According to HSEsol, La on Hf's site next to interstitial H in HfSiO4 [I41/amd] (in its lowest form at each charge) (remark: the supercell may bias an open shell's anisotropy; not checked against measurements) has a lowest principal value of the elastic dipole (positive if it expands the crystal) (charge +1, Fermi level at the valence band top) of 22.7 eV, a middle principal value of the elastic dipole (positive if it expands the crystal) (charge +1, Fermi level at the valence band top) of 28.7 eV and a highest principal value of the elastic dipole (positive if it expands the crystal) (charge +1, Fermi level at the valence band top) of 32.9 eV.
At the HSE06 level, interstitial Ar in GaAl7N8 [Cm] (an ordered alloy) (remark: the carriers may be the host's own; a lower state may be missing; a charge may not be stable; the host's gap may be too narrow; this method missed its lab check) shows a transition level above valence band (+2/+1) of 1.19 eV, a transition level below conduction band (+2/+1) of 4.04 eV, a transition level above valence band (+1/0) of 1.22 eV and a transition level below conduction band (+1/0) of 4.01 eV.
According to r2SCAN+rVV10, a gain peak (mostly the bend of OH bonded to Al and Si) in the infrared difference spectrum (after less before, reacting groups only, field normal to the surface, 20 cm-1 line width) of the step O-SiMe3* + AlCl3 → O-AlCl2* + SiMe3Cl (earlier: SiMe3(NMe2) binds at O-H and loses NMe2 as HNMe2) on α-cristobalite SiO2(101) with 4.9 single silanols per nm² (1.6 nm² cell) (remark: such values missed their lab check in r2SCAN+rVV10; the product may have lower forms) has a harmonic wavenumber of 1261 cm-1.
According to one-shot HSE06 on r2SCAN+rVV10 orbitals and geometries, a (0001) slab in vacuum with 2 cation layers cleaved from bulk wurtzite AlN (space group P6_3mc) ((2×2) surface cell of 33 Å², F⁻ added to the positive face and H⁺ to the negative face, 3 of each) (remark: not checked against measurements; sensitive to the arrangement of H; the k-mesh can miss a band edge) has an electron affinity (from the bulk band edge, polarization's positive face) of 2.51 eV and an electron affinity (from the bulk band edge, polarization's negative face) of -0.57 eV.
At the r2SCAN + a Boltzmann size-effect model level, YCoSi2 [Cmcm] ((101) top surface, current in that plane and perpendicular to [10-1], single crystal with fully diffuse surfaces) (remark: not checked against measurements; its bulk resistivity comes from a calculation that missed its lab check) shows a thin-film resistivity at 295 K (5 nm thick) of 119 μΩ cm, a thin-film resistivity at 295 K (10 nm thick) of 95.4 μΩ cm and a thin-film resistivity at 295 K (20 nm thick) of 84.2 μΩ cm.
At the LAK on r2SCAN geometries level, an O atom (bonded to 4 In; to 3 In without the defect; 3.92 Å from the defect) at interstitial H (charge -1; as a hydroxyl; nearest metals In at 2.5 Å, In at 2.6 Å, In at 2.6 Å, In at 2.7 Å and In at 3.0 Å) in In2O3 (amorphous) (remark: such values missed their lab check; a learned potential made the glass; it may ionize in a larger cell; metals trap two of the electrons, and in HSE06 such forms are almost never as stable as charge +1; includes a lasting rearrangement of the glass) shows a quadrupole coupling C_Q of ¹⁷O of 2.56 MHz.
According to harmonic transition-state theory on RPBE//rev-vdW-DF2, SiI2N(CH3)2* dissociation into N(CH3)2* + SiI2* on ScSi(010) with a mixed Sc/Si termination (c < a < b) (remark: a reactant or product has no intact minimum; further bonds break past the saddle) has a log10 of the forward rate constant in s⁻¹ (200 °C) of 6.6, a log10 of the forward rate constant in s⁻¹ (300 °C) of 7.8 and a log10 of the forward rate constant in s⁻¹ (400 °C) of 8.7.
According to PBEsol on r2SCAN+rVV10 geometries, an unsupported (100) nanosheet comprising 6 cationic layers of orthorhombic Pca21-ZrO2 (polar axis c, 1×2 cell, bare, 1 Be for Zr and 1 O vacancy per 51 Å² cell, dopants in the middle layers) (remark: not checked against measurements; the doped film is only metastable; includes a rearrangement of a face) has a solution energy (taking up wurtzite BeO and giving off monoclinic ZrO2) of 2.118 eV per Be and a magnitude of the change on doping in the vacuum-level step of 0.19 eV.
At the r2SCAN level, an O atom (bonded to 2 In, 1 Ga and 1 Zn; 3.72 Å from the defect) at an O vacancy (charge +2; the missing O was bonded to 2 In and 2 Zn; nearest metals In at 2.3 Å, In at 2.5 Å, Zn at 2.5 Å, Zn at 2.7 Å and Zn at 2.8 Å) in amorphous In-Ga-Zn oxide (In:Ga:Zn = 5:1:3) (remark: not checked against measurements; a learned potential made the glass; includes a lasting rearrangement of the glass; without the cell's charged background, about 0.2 eV higher per unit of positive charge; with the core hole its sign may differ) shows an initial-state O 1s binding-energy shift (relative to its element's mean in the defect-free film) of 0.24 eV and an initial-state O 1s binding-energy shift (relative to the same atom without the defect) of -0.17 eV.
According to rev-vdW-DF2, the reaction MoH2Cp2* → MoHCp2* + H* on Mo(110) (remark: it probably has a faster way to split) has a Mo-H distance in the transition state (breaking bond) of 2.42 Å, a magnitude of the transition state's imaginary frequency (rigid slab) of 338 cm-1, a net Bader charge on the adsorbate in the transition state of -1.56 e and a zero-point correction to the forward barrier of -0.06 eV.
According to HSE06, Rh on Al's site in α-Al2O3 [R-3c] (charge -2, spin 1, about C3 symmetry, nucleus: O with 3 Al at 1.76 to 1.88 Å and 1 Rh at 2.13 Å, 2.13 Å from the atom with the most spin, mean of 3 alike) has a principal ¹⁷O hyperfine value (smallest in size) of -18.5 MHz, a principal ¹⁷O hyperfine value (middle in size) of -18.7 MHz, a principal ¹⁷O hyperfine value (largest in size) of -33.1 MHz and a core-polarization part of the isotropic ¹⁷O hyperfine coupling of 3.06 MHz.
According to r2SCAN, a Ga atom (bonded to 4 O; 3.51 Å from the defect) at an O vacancy (charge 0; the missing O was bonded to 2 Ga and 1 Zn; nearest metals Ga at 1.4 Å, Ga at 1.7 Å, Zn at 2.3 Å, Ga at 3.1 Å and Ga at 3.1 Å) in amorphous Ga-Zn oxide (Ga:Zn = 2:1) (remark: not checked against measurements; a learned potential made the glass; with the core hole its sign may differ) has an initial-state Ga 1s binding-energy shift (relative to its element's mean in the defect-free film) of -0.22 eV and an initial-state Ga 1s binding-energy shift (relative to the same atom without the defect) of -0.10 eV.
At the r2SCAN+rVV10//rev-vdW-DF2 level, Si3H8 on Ni/Si-terminated NiSi(111) in the presence of preadsorbed chlorine (6.9 × 10¹⁴ atoms/cm²) (slab area 1.16 × 10⁻¹⁴ cm² per cell) (remark: the same calculation in rev-vdW-DF2 missed its lab check on clean surfaces; an adsorbed state may be short-lived; it binds differently on the clean surface) shows a change in adsorption energy from the clean surface (positive if weaker) of 0.01 eV.
At the PBEsol on r2SCAN+rVV10 geometries level, a shorted metal-ferroelectric-metal structure of Pca2_1 Hf0.5Zr0.5O2(001) with Ti-terminated TiN(111) as top and bottom electrodes (8 cation planes thick, ordered alloy, rock-salt TiN strained to fit the film, single domain, polarization counted from cubic fluorite, with Al in place of all the outermost cations and 1/2 O removed for each outermost cation at its top interface, polarized toward the top interface) (remark: not checked against measurements; an interface reacted; the reference film became distorted at an interface) shows a shift of the top interface's electron barrier from the stoichiometric interface's of 0.16 eV.
According to r2SCAN, arsenic vacancy near the Al2O3/In0.5Ga0.5As(110) interface (5.0 Å into the In0.5Ga0.5As from interface 1, the upper (110) face of In0.5Ga0.5As against Al2O3, site bonded to 2 Ga + 2 In) (remark: one site in one model; a metastable level in HSE06; includes a wider rearrangement of the stack; the same calculation in HSE06 missed its lab check) has a transition level above valence band of In0.5Ga0.5As (0/-1) of 0.07 eV.
According to PBEsol on rescaled RPBE geometries, one phosphorus atom captured by a single vacancy in Ni (nickel) [Fm-3m] (ferromagnetically ordered) (remark: not checked against measurements) has a log10 of the vacancies per host atom needed to trap half of the P (100 °C) of -58.1, a log10 of the vacancies per host atom needed to trap half of the P (400 °C) of -32.8 and a log10 of the vacancies per host atom needed to trap half of the P (800 °C) of -21.0.
At the r2SCAN level, polar orthorhombic (Pca21) Hf0.5Zr0.5O2 with Sr on 6.25% of the cation sites and Nb on 12.5% of the cation sites (σ = 0, single SQS configuration, Hf13Zr13Nb4Sr2O64) (remark: not checked against measurements) shows a Hill bulk modulus of 182 GPa and a Hill shear modulus of 91 GPa.
According to PBEsol ΔSCF on r2SCAN+rVV10 geometries, an O atom (bonded to Mo) of intact adsorbed MoO2Cl2 on hydroxylated hexagonal La2O3(0001), with 10.0 OH per nm² (coverage 0.83 per nm²) (remark: its lab check passed, but had no case like this; one of several forms of this termination; the surface is metastable, as it has a lower form; partly dissociated, with a bond stretched by over 18%; the substrate's O line converged slowly; a bond of the surface opens; a little less sure, as it converged slowly) has a core-level O 1s binding-energy shift (relative to the substrate's own line) of 2.01 eV.
At the r2SCAN+rVV10 level, an M-phase (P21/c) ZrO2 (001) film with 6 layers of metal ions and vacuum on both sides (2×1, bare, 1 Ce for Zr per cell (54 Å²), dopants in the cation layer just beneath the outermost one) (remark: not checked against measurements; the k-mesh can miss a band edge) shows an ionisation energy (face near the dopants) of 8.14 eV, an ionisation energy (far face) of 8.06 eV, an electron affinity (face near the dopants) of 6.15 eV, an electron affinity (far face) of 6.07 eV and a calculated band gap (counting any surface states) of 2.0 eV.
According to DD-PBE0 on HSE06 geometries, Ga on Hf's site next to a vacancy of O in HfZrO4 [Pc] (polar orthorhombic phase, Hf and Zr in alternate (001) planes, charge 0, spin 1/2, on the O site with 2 Hf and 1 Zr at a mean 2.11 Å, about C1 symmetry, nucleus: Ga with 5 O at 1.99 to 2.27 Å, part of the defect and with the most spin) (remark: this charge is never the stable one; the isotropic part lacks core polarization) has an isotropic ⁶⁹Ga hyperfine coupling a of 3317 MHz and an axial ⁶⁹Ga hyperfine coupling b (A∥ = a + 2b) of 47.1 MHz.
According to r2SCAN+rVV10, the band of the wag of NH2 bonded to Si (one mode per cell) at the reacting site before the step N-H* + N-Hf(NH2)3* → (N)2Hf(NH2)2* + NH3 (earlier: HfCl4 binds at N-H and loses Cl as HCl, then NH3 replaces the grafted group's Cl with NH2, releasing HCl (three times)) on β-Si3N4(0001) covered with NH2 (6.0 nm⁻²) and NH (6.0 nm⁻²) (computational cell 1.5 nm² in area) (remark: such values missed their lab check in r2SCAN+rVV10; less sure, as it couples to atoms that were held) has a harmonic wavenumber of 745 cm-1.
According to rev-vdW-DF2//r2SCAN+rVV10, Cl-terminated Ge(100)-(2×1), one Cl per dimer atom, after substituting F for 3.1 Cl per nm² (periodic surface cell, 1.28 nm² in area) (remark: r2SCAN+rVV10 missed its lab check on level shifts) has a shift of the vacuum level from the unmodified surface (against the potential deep in the slab) of 0.32 eV.
At the r2SCAN+rVV10 with HSE06 band edges level, the point defect Ta_i in ordered Mg0.5Zn0.5Se [P-4m2] (atomically ordered alloy) (remark: a lower state may be missing) shows a zero phonon line (hole capture at charge +1) of 2.03 eV, a relaxation energy (hole capture at charge +1) of 0.64 eV, a mean phonon energy (hole capture at charge +1) of 18 meV, a lower bound on the Huang Rhys factor (hole capture at charge +1) of 35.2, a classical barrier to nonradiative capture (hole capture at charge +1) of 0.75 eV and an emission width at 300 K (hole capture at charge +1) of 0.44 eV.
According to r2SCAN+rVV10//rev-vdW-DF2, the reaction SiCl* → Cl* + Si* on Ru/Si-terminated CsCl-type RuSi(110) precovered with 6.2 P per nm² (slab area 0.97 × 10⁻¹⁴ cm² per cell) (remark: not checked against measurements; the surface itself rearranges) has a reaction energy (each species adsorbed separately) of 1.00 eV.
According to r2SCAN+rVV10 with HSE06 band edges, the point defect Pd_Bi in BiSbTe3 [P2/m] (atomically ordered alloy) (remark: an unsure finite-size correction; spin-orbit coupling matters here, and is left out; less sure for a partly filled d or f shell; may be too deep; only probably shallow; this method missed its lab check) has a transition level above valence band (0/-1) of 0.08 eV and a transition level below conduction band (0/-1) of 0.52 eV.
At the HSE06 level, Li_i-Ti_Hf in baddeleyite-type hafnium oxide (charge -1, spin 1, about C1 symmetry, nucleus: O with 3 Hf at 2.09 to 2.18 Å and 1 Ti at 2.19 Å, 2.19 Å from the atom with the most spin) shows an isotropic ¹⁷O hyperfine coupling a of 2.40 MHz, an axial ¹⁷O hyperfine coupling b (A∥ = a + 2b) of 0.76 MHz, a net spin on the atom (in its Voronoi cell) of 0.036 electrons, a net s spin on the atom (in its PAW sphere) of -0.001 electrons and a net p spin on the atom (in its PAW sphere) of 0.001 electrons.
According to ωB97M-V//ωB97X-D3(BJ), the gas-phase ligand exchange RuHCl(CO)3 + SiH4 → RuH2(CO)3 + SiH3Cl has a Eckart tunneling factor at the highest transition state (100 °C) of 1, a Eckart tunneling factor at the highest transition state (200 °C) of 1, a Eckart tunneling factor at the highest transition state (300 °C) of 1 and a Eckart tunneling factor at the highest transition state (400 °C) of 1.
According to rev-vdW-DF2, the decomposition of adsorbed HfCp(N(CH3)2)2 to adsorbed HfCp(N(CH3)2) and adsorbed N(CH3)2 on the Hf/N-terminated (100) surface of HfN has a Hf-N distance in the transition state (breaking bond) of 3.63 Å, a magnitude of the transition state's imaginary frequency (rigid slab) of 167 cm-1, a net Bader charge on the adsorbate in the transition state of -0.70 e and a zero-point correction to the forward barrier of -0.07 eV.
At the r2SCAN level, InAlP2 in the P-4m2 structure with 3.12% substitution of Al by Cd (3.4×10²⁰ cm⁻³) (periodically doped ordered alloy, neutral impurities, r2SCAN cell parameters from before doping) (remark: the same calculation in HSE06 missed its lab check) shows a change from spin-orbit coupling in the optical effective mass (undoped host with as many holes in rigid bands) of 3 %.
At the harmonic transition-state theory on rev-vdW-DF2 level, the reaction Al(CH3)2Cl* → Al(CH3)Cl* + CH3* on Al-terminated RuAl(100) precovered with 6.5 CH3 per nm² (slab area 1.07 × 10⁻¹⁴ cm² per cell) (remark: this method missed its lab check on clean surfaces' barriers; an adsorbed state may be short-lived; the saddle has no imaginary mode on a rigid slab; the layer rearranges into a higher form than its reference, and a lower one may exist; may be too fast, as any rise to the separated fragments isn't counted) shows a log10 of the forward rate constant in s⁻¹ (200 °C) of -4.2, a log10 of the forward rate constant in s⁻¹ (300 °C) of -1.7 and a log10 of the forward rate constant in s⁻¹ (400 °C) of 0.1.
At the harmonic transition-state theory on r2SCAN+rVV10//rev-vdW-DF2 level, the reaction Ta(CH3)2(NH)Cl* → Ta(CH3)(NH)Cl* + CH3* on N-terminated ε-TaN(10-11) (remark: the same calculation in rev-vdW-DF2 missed its lab check on barriers) shows a log10 of the forward rate constant in s⁻¹ (200 °C) of 6.2, a log10 of the forward rate constant in s⁻¹ (300 °C) of 7.5, a log10 of the forward rate constant in s⁻¹ (400 °C) of 8.4 and a log10 of the backward rate constant in s⁻¹ (300 °C, per site at unit coverages) of 0.7.
At the PBEsol ΔSCF on HSE06 geometries level, an N atom (bonded to 3 Si at 1.69 to 1.77 Å; 3.5 Å from the defect's centre; 0.7 Å into the amorphous Si3N4 from the interface) at an N vacancy (charge +1; 1.2 Å into the amorphous Si3N4 from the interface) in a stack of Si3N4 on Si(111) (remark: atoms' shifts narrowly missed their lab check; one small model of the interface; atoms move off their sites) shows a core-level N 1s binding-energy shift (relative to the mean line inside the amorphous Si3N4 without the defect) of 0.18 eV, an initial-state part of the N 1s shift (relative to the mean line inside the amorphous Si3N4 without the defect) of 0.66 eV and a final-state (screening) part of the N 1s shift (relative to the mean line inside the amorphous Si3N4 without the defect) of -0.48 eV.